| Crystal | Symmetry | System | Theory | Mean nearest-neighbour (NN) spacing [Å] | Film thickness (nucleus to nucleus) [Å] | Shortest interatomic distance d_min [Å] |
|---|---|---|---|---|---|---|
| TlCo2Se2 | I4/mmm, no. 139 | (101)-oriented surface, 3.6 Å film | DFT-PBEsol | 2.451 | 3.042 | 2.237 |
| Fe3Zr2Si | P6_3/mmc, no. 194 | (10-10)-oriented surface, 4.3 Å film | DFT-r2SCAN | 2.472 | 3.127 | 2.292 |